Simulation summary

| formula | system | functional | remark | harmonic wavenumber of the band's lowest mode [cm-1] | harmonic wavenumber of the band's highest mode [cm-1] |
|---|---|---|---|---|---|
| (2×1)-reconstructed Ge(100) surface with each dimer atom capped by a single H | band of the rock of CH3 bonded to N (mixed with the rock of CH3 bonded to C; the lower in wavenumber of 2 such; 4 modes per cell) at the reacting site after the step Ge-H* + Hf(NEtMe)4 → Ge-Hf(NEtMe)3* + HNEtMe, slab model with a cell area of 1.3 nm² | r2SCAN+rVV10 | the product may have lower forms | 1096 | 1120 |
| clean Si(001)-2×1 | band of the antisymmetric deformation of CH3 bonded to Si (2 modes per cell) at the reacting site after the step SiH3CH3(g) → SiH2CH3* + H* (at the two atoms of one dimer (bare Si and bare Si)), 2.4 nm² cell | r2SCAN+rVV10 | the product may have lower forms | 1436 | 1440 |
| amorphous SiO2 with 4.1 OH per nm² | band of the Si-O stretch of OH bonded to Si (mixed with the motion of the slab's own bonds; the higher in wavenumber of 2 such; 2 modes per cell) at the reacting site after the step O-H* + SiMe2(NMe2)2 → O-SiMe(NMe2)2* + CH4, 1.5 nm² cell | r2SCAN+rVV10 | such values missed their lab check in r2SCAN+rVV10; one small patch, and a learned potential made the glass; the product may have lower forms | 982 | 1005 |
| amorphous Si3N4 with 4.3 NH2/nm² and 4.3 NH/nm² | band of the antisymmetric N-H stretch of NH2 bonded to Si (the lower in wavenumber of 2 such; 2 modes per cell), slab model with a cell area of 1.2 nm² | r2SCAN+rVV10 | such values missed their lab check in r2SCAN+rVV10; one small patch, and a learned potential made the glass | 3559 | 3568 |